DFT results

When ε-Fe₃C (biaxially strained by -1.5% in the (0001) plane) is calculated with LDA, the density of states N(E) averaged over approximately E_F ± 0.2 eV is 0.860 states/eV per atom, the degree of spin polarisation around E_F is -31.70 % and the largest single-site spin moment (m_max) is 1.649 Bohr magnetons.
When PbHgS2 in P4/mmm is calculated with LDA, the density of states N(E) averaged over approximately E_F ± 0.2 eV is 0.349 states/eV per atom.
We ran MACE-MPA-0 (machine-learned potential) on SrYMg₄Pt₂ in Amm2, #38 ([100] axis strained uniaxially by +1%) and found that its average volume per atom is 23.3 Å^3/atom.
When Zr₃Se in Cmcm, #63 ([010] axis strained uniaxially by +3%) is calculated with HSE06, the average volume per atom is 20.9 Å^3/atom.
We ran PBEsol+DMFT on V₄N in Pm3̄m, #221 (biaxially strained by +0.5% in the (110) plane) and found that its largest paramagnetic-state d-shell local moment at long times is 0.462 Bohr magnetons, its largest instantaneous d-shell magnetic moment is 2.020 Bohr magnetons and its QP mass enhancement is 1.413.
When Li2ZnBr2I2 in P1 is calculated with PBEsol, the hole effective mass (harmonic mean over directions) is 0.995 m₀, the Hill shear modulus is 5.98 GPa, the VRH-averaged elastic modulus E is 15.58 GPa, the ν (Hill average) is 0.304 and the longitudinal wave velocity of the polycrystalline aggregate is 2.333 km/s.
We ran rev-vdW-DF2 on Ca2TeCl2 in P-3m1 and found that its computed bandgap energy is 2.60 eV.
When W₂MoSe₆ in P6̄m2, #187 ((0001) plane strained biaxially by +1.5%, remaining dimensions unchanged) is calculated with GFN1-xTB (tight binding) (remark: doubtful: it relaxed to a cell whose proportions differ from the given one's by over 8%), the hole effective mass (harmonic mean over directions) is 0.730 m₀, the energy difference ΔE with respect to the unstrained lattice is 4.932 meV atom⁻¹ and the ⟨σ_∥⟩ (tension positive) is 2.620 GPa.
We ran rMS-RPBEl on Cr₂FeGaN in P4/mmm, #123 (biaxially strained by +1.2% in the (001) plane) (remark: doubtful) and found that its energy difference ΔE with respect to the unstrained lattice is 4.400 meV atom⁻¹ and its ⟨σ_∥⟩ (tension positive) is 5.005 GPa.
When Hf2TaCo9 in R-3m is calculated with LAK, the density of states N(E) averaged over approximately E_F ± 0.4 eV is 1.276 states/eV per atom.
When Mg2Co5O7 in Imm2 is calculated with PET-OMat-S (machine-learned potential), the B_0 is 120 GPa.
Experiment gives Ar (solid) a band gap of 14.2 eV (direct). We ran r2SCAN+D3(BJ) on bcc Ar in Im3̄m, #229 and found that its computed bandgap energy is 9.56 eV.